When Ba15AgW7ReO40 (space group Cm) is calculated with HSE, the calculated band gap including spin-orbit coupling is 3.24 eV, the ρ_calc is 7.27 g/cc and the decomposition energy ΔEd (compound minus competing phases) is 14 meV/atom. We ran HSE on B4AsP3 (space group I-42m) and found that its calculated lowest direct bandgap is 2.06 eV and its calculated band gap including spin-orbit coupling is 1.86 eV.